Computed values

InAl2P2Sb (No. 44) | LDA | volume per atom: 23.8 Å^3/atom
CaPdZn (No. 74) | optPBE-vdW (remark: doubtful: it includes the strain energy of another functional's geometry) | formation enthalpy: -0.62 eV/atom
CoMn (Pm-3m) | PBEsol | total magnetic moment per atom: 2.00 μB per atom
HfZr3C2N2 (No. 47) | PET-MAD-S 1.6 (machine-learned potential) | volume per atom: 12.5 Å^3/atom
KNa2VO4 (No. 121), at 7.5 GPa | HSE06 | ΔV/V0: -12.65 %
Cs2NaInH6 (No. 225), at 3 GPa | GW (G₀W₀@HSE06) | calculated lowest direct bandgap: 4.076 eV
HgZn3SeTe3 (Pmm2), +3.38% shear strain between [100] and [010] | HSE06 | calculated lowest direct bandgap: 1.200 eV | strain energy Es: 1.487 meV/atom | σ_shear: 0.488 GPa
ZrPt2S2Se4 (No. 8) | r2SCAN+D3(BJ) (remark: doubtful) | directional harmonic mean hole mass ⟨1/mh*⟩⁻¹: 0.956 mₑ
BeS (No. 164) | HSE03 | calculated bandgap energy: 4.28 eV [measured: BeS (F-43m): band gap 5.5 eV]
Ta2Ti2Ir3Rh (No. 69) | PBEsol | min. optical phonon freq. at Γ (imag. as negative): 47.16 1/cm
Lu2GaTe (No. 166) | PET-MAD-S 1.6 (machine-learned potential) | min. optical phonon freq. at Γ (imag. as negative): 80.93 1/cm
ordered NbMo0.5W0.5 (No. 44) | optB88-vdW (remark: doubtful: it includes the strain energy of another functional's geometry) | NbW–NbMo mixing energy (Fd-3m endmembers as reference): 0.188 meV/atom
CoAl3 (P4/mmm) | HSE06 | volume per atom: 13.9 Å^3/atom
Si7C (No. 38), -3% (010) biaxial strain | Tersoff (force field) | strain energy Es: 19.83 meV/atom | average in-plane stress (tensile positive): -6.287 GPa
Cu3Nb2O8 (P-1) | BEEF-vdW (remark: not the ground state) | total magnetic moment per atom: 0.23 μB per atom
BaIrSnO6 (No. 149), at the lattice parameters of BaIrGeO6 | PBEsol | min. optical phonon freq. at Γ (imag. as negative): 82.82 1/cm
Al3GaP2As2 (No. 25) | PET-OMAD-S (machine-learned potential) | bulk modulus: 74 GPa
Zr4In3 (P6/mmm) | optB88-vdW | formation enthalpy: -0.26 eV/atom
TaVMoCu (F-43m) | PBEsol (remark: without LO-TO splitting) | highest optical phonon frequency at Γ: 225 1/cm
ZnO (No. 186), +0.5% (11-20) biaxial strain | GW (G₀W₀@r2SCAN) | calculated bandgap energy: 2.20 eV [measured: unstrained ZnO (phase not stated): band gap 3.2 eV (probably optical gap)]
Ta2WMo (Fm-3m) | optB86b-vdW | volume per atom: 16.7 Å^3/atom
MgZnO2 (C2/m), -3% uniaxial strain along [010] | r2SCAN | unit cell dimension a: 9.992 Å | unit cell dimension b: 2.909 Å | unit-cell edge length c: 5.232 Å | density: 5.392 g/cm3 | nearest-neighbor distance averaged over all atoms: 2.087 Å | minimum first-shell distance around Mg: 2.072 Å
SrPb2Bi (No. 123) | PET-MAD-S 1.6 (machine-learned potential) | VRH shear modulus G: 14.02 GPa | Young's modulus (Voigt–Reuss–Hill average): 37.56 GPa | C11: 52.64 GPa | C12: 32.46 GPa | C13: 32.38 GPa | C33: 51.17 GPa
Rh3Ir (No. 221), uniaxially strained by -1.5% along [001] | optB88-vdW | density of electronic states g(E) within roughly 0.2 eV on either side of the Fermi level: 1.336 states/eV per atom | mean magnitude of the group velocity on the Fermi surface: 4.899 10⁵ m/s | strain energy Es: 3.313 meV/atom | σ (uniaxial, tension positive): -4.997 GPa